| Formula | Method | Remark | Rate per path of exchange with a surface atom (25 °C) [s⁻¹] | Rate per path of exchange with a surface atom (100 °C) [s⁻¹] | Rate per path of exchange with a surface atom (250 °C) [s⁻¹] | Rate per path of exchange with a surface atom (400 °C) [s⁻¹] |
|---|---|---|---|---|---|---|
| Pd/Mo(211) (single adatom) | transition-state theory on r2SCAN+rVV10 | this method missed its lab check on barriers; the program warned about an electronic state; the slab's magnetism may be an artefact; the prefactor is assumed, and may be tenfold off | 2.2e-17 | 1.4e-11 | 5.5e-05 | 0.25 |